Calculated properties

At the TASK level, RbKAuAs in Ama2 shows an electron effective mass of 0.42 m_e. At the DFT (PBEsol) level, tetragonal beryllium selenide in P42/mnm shows a static dielectric constant κ of 7.6. According to optB88-vdW, triclinic Y2W2S9 in P-1 has a calculated energy band gap of 0.51 eV. According to r2SCAN meta-GGA, trigonal Mo4W5 in P-3m1 (in the Ta4W5 lattice) has an electronic density of states near the Fermi level (within about 0.2 eV) of 0.498 states/eV per atom. At the HISS level, Au3VTe4 in P-43m shows a bulk modulus B of 29 GPa. At the LDA (VWN) level, cubic CaPbScIn in F-43m shows a calculated energy band gap of 0.00 eV. At the PET-OMAD-S (machine-learned potential) level, Ag2Au2Al in C2/m shows a Hill shear modulus of 27.06 GPa, an isotropic Young's modulus in the Voigt–Reuss–Hill (VRH) scheme of 75.67 GPa, a frequency of the highest optical mode at Γ in the computed cell of 218.5 cm-1, a Hill-averaged Poisson ratio of 0.398, a longitudinal wave velocity of the polycrystalline aggregate of 3.521 km s⁻¹ and a polycrystalline transverse sound velocity of 1.448 km s⁻¹. At the HSE06 hybrid DFT level, orthorhombic CdPbSTe in Pmm2 (remark: without LO-TO splitting) shows a highest-frequency Γ mode without LO–TO splitting of 251 cm-1. According to DFT (PBEsol), BaCaMg in P4/nmm has a product of resistivity and electron mean free path in the ab plane of 17.99 10⁻¹⁶ Ω m², a (ρλ)_c of 33.76 10⁻¹⁶ Ω m², a Hill-averaged Poisson ratio of 0.243, a longitudinal wave velocity of the polycrystalline aggregate of 3.234 km s⁻¹, a polycrystalline transverse sound velocity of 1.884 km s⁻¹ and an elastic-constant Debye temperature TD of 182.6 K. According to DFT (PBEsol), tetragonal Mg2NiAg in P4/mmm has a bulk modulus B of 83 GPa. At the HSE06 hybrid DFT level, trigonal SiGe4C in P3m1 (under uniaxial strain of +2.25% in the [1-100] direction) shows an average volume per atom of 18.9 Å³ per atom. At the WC level, tetragonal Cs2SeCl4Br2 in I4/mmm shows a bulk modulus B of 13 GPa.